- α-cristobalite SiO₂(101) with a single-silanol density of 4.9 nm⁻², band of the rock of CH3 bonded to N (mixed with the antisymmetric N-C stretch of CH3 bonded to N; the 2nd highest in wavenumber of 3 such; 8 modes per cell) at the reacting site before the step O-Mo(NMe2)3* → O-MoH(NMe2)2* + MeN=CH2 (earlier: Mo(NMe2)4 binds at O-H and loses NMe2 as HNMe2), supercell cross-section 1.6 nm²: r²SCAN+rVV10 (remark: not checked against measurements) IR intensity per cell with the field normal to the surface 52 km/mol
- clean TiO₂ anatase (101), reaction SiCl3* → SiCl2* + Cl* (further dissociation; following Si2Cl6 → SiCl3* + SiCl3*; the grafted Si is bonded to one O of the surface; SiCl3 = trichlorosilyl), periodic surface cell, 1.16 nm²: r²SCAN+rVV10 (remark: not checked against measurements; other bonds change too) activation barrier relative to the start of the reaction pathway 1.61 eV, reverse activation barrier Ea(rev) 1.68 eV